Computed values

Calculations on rhombohedral YIn(BO₃)₂ (R-3) with DFT (r2SCAN) yield a B 2p orbital occupancy per atom of 1.0, a boron 2p band centre (filled states only, valence band top at zero) of -4.28 eV, an O 2p orbital occupancy per atom of 4.9 and an oxygen 2p band centre (filled states only, valence band top at zero) of -2.62 eV.
With r²SCAN+rVV10, we obtain for orthorhombic RbAgCdS₂ (Cmme) an electron effective mass along [010] of 0.27 m₀, an electron effective mass along [100] of 0.42 m₀ and a c-axis electron effective mass of 0.61 m₀.
With DFT (r2SCAN), we obtain for orthorhombic Ba₃Mg₄Au₄ (Immm) a formation energy of -0.61 eV atom⁻¹.
Calculations on monoclinic CH₈N₃O₃P (P2₁) with r²SCAN+rVV10 yield a shortest H–N distance of 1.01 Å, a shortest H–O distance of 1.02 Å, a shortest C–N distance of 1.33 Å, a shortest H–P distance of 1.40 Å and a shortest P–O distance of 1.50 Å.